thermal TiF4–Si3H8 ALD cycle for TiSi2 on the Si/Ti-terminated (131) face of C54-TiSi2 (a < b < c), doses: 10 Pa for 2 s then 100 Pa for 10 s, with 5 s purges
functional: a mean-field microkinetic model on r2SCAN+rVV10//rev-vdW-DF2 (worse than guessing on published processes)
remark: this model missed its lab check; some by-products' volatility is assumed; no growth of TiSi2; that may be false, as this functional puts deposition too far uphill
net Si deposition per ALD cycle at 100 °C: 0.00 atoms/nm²
net Ti deposition per ALD cycle at 100 °C: 0.00 atoms/nm²
net Si deposition per ALD cycle at 200 °C: 0.00 atoms/nm²
net Ti deposition per ALD cycle at 200 °C: 0.00 atoms/nm²
net Si deposition per ALD cycle at 300 °C: 0.00 atoms/nm²
net Ti deposition per ALD cycle at 300 °C: 0.00 atoms/nm²